[r2SCAN] BaSnTeO6 [P-31c]: highest polar longitudinal frequency = 692 cm-1
[r2SCAN] PdSO₄ [#15]: highest polar longitudinal frequency = 1154 cm-1
[r2SCAN and r2SCAN+rVV10] AcBr3 [P63/m]: highest polar longitudinal frequency = 164 cm-1
[r2SCAN+rVV10 and HSE06] C16H12NiO12 [P-1]: highest polar longitudinal frequency = 3613 cm-1